Crystal; Space group; Functional; Enthalpy of formation [eV per atom]
Hf6RhAl2; P-62m, #189; DFT (r2SCAN); -0.45
PtInTe4; C2/m; r2SCAN+rVV10; -0.32
NaAuH3; P-1; r2SCAN+rVV10; -0.13
C12H14CuN4O4; P21, #4; r2SCAN+rVV10; -0.28
CuAuSb; P4/nmm; DFT (r2SCAN); 0.02
Ca2Pt5Au5; Pmmm, #47; DFT (r2SCAN); -0.51
SrAg2MgF6; P21/c; DFT (r2SCAN); -2.83
C2H4N2O4; P-1, #2; r2SCAN+rVV10; -0.45